First-principles data

DFT (PBEsol) gives Sr$_2$UCu$_2$S$_5$ [C2/m, #12] an enthalpy of formation of -1.41 eV/atom. SCAN predicts that Na$_3$InCl$_6$ [R3, #146] has a computed maximum gap around the Fermi energy of 4.277 eV and a computed HOMO-LUMO energy gap ΔE$_{HL}$ of 4.277 eV. HSE06 hybrid DFT predicts that a $\mathrm{V_{Ba}}^{0}$ center in Ba$_2$SrPd$_4$Sn$_3$ [P$\bar{4}$m2, #115] (30-atom supercell, referenced to the pure elements) (remark: doubtful: it includes the strain energy of another functional's geometry) has a formation energy of 2.60 eV. PET-MAD-S 1.6 (machine-learned potential) predicts that Cs$_2$K$_2$Zn$_4$Sb$_3$P [Cm, #8] has a transverse wave speed c$_T$ in a polycrystalline solid of 2.211 km/s and a Debye temperature from elastic wave velocities of 229.9 K. r2SCAN meta-GGA predicts that a $\mathrm{V_{Al}}^{0}$ center (next to 1 As and 3 P) in GaAl$_3$P$_2$As$_2$ [P3m1, #156] (32-atom supercell, referenced to the pure elements) has a formation energy of 4.95 eV. r2SCAN+D3(BJ)+SOC predicts that Te substituting for As in B4PAsSb2 [Pmm2] (1 in 8) (remark: doubtful: it includes the strain energy of another functional's geometry) has a substitution energy E$_{sub}$ of 1.94 eV. rVV10 predicts that SnBiSbTe$_4$ [P2/m, #10] (remark: doubtful: the gap is so narrow that the bands may be inverted) has an orientationally averaged effective hole mass (harmonic average) of 0.078 m₀. DFT (PBEsol) predicts that AgCrTe$_2$ (10$\bar{1}$0) [R$\bar{3}$m, #166] (3.4-Å-thick slab) has a magnetic moment per atom of 0.79 μB per atom. r2SCAN+SOC gives a $\mathrm{H_{i}}^{0}$ center in Rh$_3$Al$_4$ [R$\bar{3}$m, #166] (28-site supercell) a density of states within about 0.4 eV of the Fermi energy of 0.368 states/eV per atom. DFT (PBEsol) gives Ta5W6Mo [Immm] a bulk modulus K of 271 GPa. PBEsol+DMFT gives LuScPd2 [Immm] a largest local d moment surviving at long times in the paramagnet of 0.000 Bohr magnetons, a max. instantaneous d moment of 0.760 Bohr magnetons and a ratio of the quasiparticle effective mass to the band mass of 1.007. HSEsol predicts that the (110) surface of Y8FeGa2 [C2/m] (9.5 Å film) has a density of states within about 0.2 eV of the Fermi energy of 0.860 states/eV per atom.